When the reaction N-H* + GeCl4 → N-GeCl3* + HCl on amorphous Si3N4 with surface densities of 4.3 NH2 and 4.3 NH per nm² (1.16 nm² cell) is calculated with HSE06-D3(BJ)//r²SCAN+rVV10 (remark: not checked against measurements; its edge-sharing tetrahedra may be unusually reactive; one patch of a glass that a learned potential made; the slab has a lower form), the reaction energy from the separated reactants to the separated products is -0.28 eV.
When GaMe3 adsorbed on bare anatase TiO2(101) (coverage 0.86 per nm², intact) is calculated with r²SCAN+rVV10, the Bader charge on the adsorbate (net, positive for electron loss) is 0.02 e and the vacuum energy level shift on adsorption is 0.11 eV.
When MoO2F2 adsorbed on Mo(321) is calculated with rev-vdW-DF2 (remark: some starts fell apart, so it may be short-lived), the ΔZPE_ads is 0 eV, the Bader charge on the adsorbate (net) is -2.27 e, the change in work function due to adsorption of one adsorbate per 1.11 nm² is 0.22 eV and the largest harmonic frequency of the adsorbed species is 530 cm^-1.
We ran LC-ωPBE-D3(BJ)/SMD//B3LYP-D4 on the aqueous Ge(SiH3)2(OH)-SiH3 + F⁻ reaction (Ge–Si cleavage, SiGe cluster model) (3 further explicit waters, etchant at 1 mol/L, associative path) (remark: this method missed its lab check; the change with temperature is unreliable; ωB97M-V's barriers for Ge and SiGe are far above those from measured etch rates) and found that its decadic logarithm of the Eyring–Polanyi rate per bond in s⁻¹ at 80 °C with etchant at 1 mol dm⁻³ is -12.4.
When H bound to the Ru vacancy in cubic RuSi (ruthenium silicide) (No. 221) (H next to 1 Ru and 4 Si) is calculated with r2SCAN (remark: not checked against measurements), the interstitial H–vacancy binding energy without zero-point correction (positive = attractive) is 1.00 eV and the binding energy Eb between the vacancy and the H interstitial (zero-point vibrations included, positive if binding is favourable) is 1.03 eV.
When MoPt2 (Immm) is calculated with RPBE (remark: not checked against measurements; the lattice has imaginary phonons at 295 K in one or more functionals), the Sharvin conductance per unit area through the (111) plane is 1.04 ×10¹⁵ S/m² and the ballistic conductance per area, mean over all planes is 0.873 ×10¹⁵ S/m².
We ran a collision-limit estimate on PBE0-D3(BJ) on the gas-phase reaction InCl3(PH3) → InCl3 + PH3 (remark: not checked against measurements) and found that its log10 of the upper-bound first-order rate constant (s⁻¹) in the high-pressure limit at 200 °C is 9.0, its log10 of the upper-bound first-order rate constant (s⁻¹) in the high-pressure limit at 300 °C is 10.4 and its log10 of the upper-bound first-order rate constant (s⁻¹) in the high-pressure limit at 400 °C is 11.4.
We ran scalar-relativistic PBE0 on an isolated pair of neutral Mg and In atoms (lowest electronic state found, classical scattering by the repulsive part of the potential, by centre-of-mass energy) (remark: not checked against measurements) and found that its elastic momentum-transfer cross section Qm at 100 eV is 3.71 Å², its elastic momentum-transfer cross section Qm at 300 eV is 2.24 Å², its elastic momentum-transfer cross section Qm at 1000 eV is 1.10 Å² and its elastic momentum-transfer cross section Qm at 3000 eV is 0.523 Å².
We ran RPBE on r²SCAN geometries on interstitial W diffusion in tetragonal Mo2N (molybdenum nitride) (No. 141) (remark: not checked against measurements; the host's order may not be its lowest; the perfect host can distort, which makes this less sure; the ideal crystal is unstable in this method; a lower, rearranged form of the interstitial may be missing; a lower path may be missing) and found that its diffusion barrier along [010] is 0.71 eV, its upper bound on the barrier to 3D long-range migration, Em is 0.78 eV, its transition-state solution energy of W, highest saddle, vs. elemental bulk W is 7.21 eV and its activation energy for migration as a true interstitial, with no stop on a host atom's site is 0.50 eV.
We ran r²SCAN+rVV10 on the reaction Al* + 3 F* + SiCl4(g) → Al vacancy + AlF2Cl(g) + SiFCl3(g) at a top Al atom (originally bonded to 4 F and 2 O) on amorphous AlOF (in a rebuilt form of the surface, 1.39 nm² cell) (remark: this method missed its lab check on which materials etch; one site of one small amorphous model) and found that its net reaction energy per atom removed is 5.26 eV.
We ran rev-vdW-DF2 on the elementary step CH2CCHCH* + O* → CH2CCHC* + OH* on Rh(111) (remark: this method missed its lab check) and found that its activation energy Ea (reference: reactants adsorbed separately) is 1.33 eV.
When O on the C site complexed with B on the C site in 4H-SiC (4H polytype, charge -1, C1 symmetry) is calculated with PBEsol at r²SCAN's lattice, the mean separation of the defect's oxygen atom from 2 neighbouring silicon atoms is 1.679 Å and the mean separation of the defect's boron atom from 4 neighbouring silicon atoms is 1.952 Å.
When the gas-phase dissociation InHBr⁻ → InBr⁻ + H is calculated with ωB97M-V//ωB97X-D3(BJ) (remark: not checked against measurements), the energy of dissociation at 0 K is 2.55 eV.
We ran RPBE on rescaled r²SCAN geometries on decohesion between adjacent (0001) planes in trigonal intermetallic Pd2Al3 (No. 164) (D513 structure, cut between atomic planes 1.50 Å apart, with Al outermost on both sides) (remark: not checked against measurements) and found that its Griffith work of fracture after relaxation in a 1×1 in-plane cell (both fracture surfaces together) is 2.63 J/m^2, its rigid decohesion energy (sum over both surfaces, no relaxation) is 2.76 J/m^2 and its rigid-block cohesive strength estimated at the separation of maximum traction in r2SCAN is 18.4 GPa.
When the reaction Ti(CH2)* → Ti* + CH2* on Al-terminated γ-TiAl(110) is calculated with r²SCAN+rVV10//rev-vdW-DF2 (remark: the same calculation in rev-vdW-DF2 missed its lab check; the saddle has no imaginary mode on a rigid slab; the energy of spin polarization is rev-vdW-DF2's; the barrier may be too low, as DFT didn't follow the whole path; the slab's lower magnetic state isn't used), the forward barrier Ea,fwd, referenced to the adsorbed reactant is 1.04 eV.
When AlMe3 adsorbed on α-cristobalite SiO2(101) with 4.9 NH2 per nm² (coverage 0.61 per nm², intact) is calculated with RPA+rSE@PBEsol//r²SCAN+rVV10 (remark: not checked against measurements; counts from the monomer, though the vapour can be largely dimers; the surface is metastable, as it has a lower form), the adsorption energy, negative when adsorption is favourable is -1.47 eV.